B-Ta2O5 (C2/c); LDA (remark: doubtful: it includes the strain energy of another functional's geometry); formation energy: -3.36 eV/atom [experimental value: Ta2O5 (phase not stated): formation enthalpy -2091.6 kJ/mol (298 K)]
Rh$_4$CuAl$_5$ (P4/mmm); HSE (remark: doubtful: it includes the strain energy of another functional's geometry); formation energy: -1.14 eV/atom
AuCuBrI (P3m1); HSE; formation energy: -0.26 eV/atom
Zr$_3$Ir$_2$PdGaAl$_2$ (Amm2); PET-MAD-S 1.6 (machine-learned potential); formation energy: -0.95 eV/atom
UPtSn (P$\bar{6}$2m); PET-OMat-S (machine-learned potential); formation energy: -0.50 eV/atom
Cr$_2$FeN (P6$_3$/mmc); GGA-PBEsol; formation energy: -0.23 eV/atom
argyrodite Li$_6$PO$_5$Cl; GGA-PBEsol; formation energy: -2.25 eV/atom
AlGaSSe2 (P43); HSE; formation energy: -0.87 eV/atom
CaLaGa$_4$ (F$\bar{4}$3m); GGA-PBEsol; formation energy: -0.54 eV/atom
YAgCuZn (F-43m); GGA-PBEsol; formation energy: -0.19 eV/atom
Pb$_2$Sn$_2$HgS$_5$ (Cm); GGA-PBEsol; formation energy: -0.42 eV/atom
HoKSe2 (R-3m); GGA-PBEsol; formation energy: -1.69 eV/atom
InCoS$_2$ (P6$_3$/mmc); MACE-MPA-0 (machine-learned potential); formation energy: -0.29 eV/atom
Rb3BiAs6Se12 (P-3); GGA-PBEsol; formation energy: -0.42 eV/atom
AuIn$_5$ (Cmmm); optB88-vdW (remark: doubtful: it includes the strain energy of another functional's geometry); formation energy: 0.01 eV/atom
Ba$_2$TlO$_3$F (P4/nmm); r²SCAN; formation energy: -2.45 eV/atom
In$_2$NBi (P4/nmm); r²SCAN; formation energy: 0.23 eV/atom
GeWS$_2$Se$_2$ (C2/m); LDA (remark: doubtful: it includes the strain energy of another functional's geometry); formation energy: -0.37 eV/atom
stishovite (silica); r2SCAN+D3(BJ) (remark: doubtful: it includes the strain energy of another functional's geometry); formation energy: -2.86 eV/atom [experimental value: formation enthalpy -874.4 kJ/mol (stishovite, 298 K)]
Sr2MgS3 (P-3m1); GGA-PBEsol; formation energy: -1.90 eV/atom
AgCuHgGeSe$_4$ (Aem2); PET-OMat-S (machine-learned potential); formation energy: -0.19 eV/atom
TiInCl$_6$ (R$\bar{3}$); SevenNet-l3i5 (machine-learned potential); formation energy: -1.33 eV/atom
Sr$_2$GePtO$_6$ (Fm$\bar{3}$m); GGA-PBEsol; formation energy: -1.86 eV/atom
Sr$_2$ZrPd$_3$Sb$_4$ (P$\bar{4}$m2); optPBE-vdW; formation energy: -0.76 eV/atom
Ba$_3$IrO$_5$ (Immm); GGA-PBEsol; formation energy: -2.13 eV/atom
BeAg₂F₄ (I4̄2m); SCAN; formation energy: -2.13 eV/atom
Pt$_2$Ir$_3$Al$_5$ (P4/mmm); GGA-PBEsol; formation energy: -0.94 eV/atom
MnRu3Co2 (Amm2); SevenNet-l3i5 (machine-learned potential); formation energy: 0.08 eV/atom
AuAg$_2$S$_2$ (I4/mmm); SOGGA (remark: doubtful: it includes the strain energy of another functional's geometry); formation energy: 0.00 eV/atom
Ag4Cl2IBr (Aem2); r²SCAN; formation energy: -0.52 eV/atom
strontium orthostannate (Cmce); PBEsol+D3(BJ); formation energy: -2.74 eV/atom
CrFeNi$_6$ (P4/mmm); PET-OMat-S (machine-learned potential); formation energy: -0.04 eV/atom